{"compound": "KAg2IrCl6", "space_group": "R-3", "method": "r2SCAN+rVV10", "principal component of the electric field gradient at the chlorine site [×10²¹ V/m²]": 16.7, "(Vxx − Vyy)/Vzz at the Cl site": 0.21, "magnitude of the Cl quadrupole coupling constant [MHz]": 32.9, "max. NQR freq. (Cl) [MHz]": 16.6}
{"compound": "BOS", "space_group": "P1", "method": "hybrid DFT (HSE06)", "computed energy gap [eV]": 2.13}